Computed values

| Formula | System | Method | Remark | a_iso(¹⁴N) [MHz] | ¹⁴N anisotropic hyperfine constant b (A∥ = a + 2b) [MHz] | ¹⁴N nuclear quadrupole coupling constant [MHz] | Quadrupolar asymmetry parameter ηQ | Atomic spin population (Voronoi partitioning) [electrons] | Ns↑ − Ns↓ in the atom's PAW sphere [electrons] |
|---|---|---|---|---|---|---|---|---|---|
| AlN | C_N–Ca_Al complex, charge +1, spin 1/2, about Cs symmetry, nucleus: N with 4 Al at 1.85 to 1.90 Å, 2.82 Å from the atom with the most spin, mean of 2 alike | HSE06 hybrid DFT | this charge is never the stable one | 3.40 | 3.43 | 0.14 | 0.51 | 0.059 | 0.002 |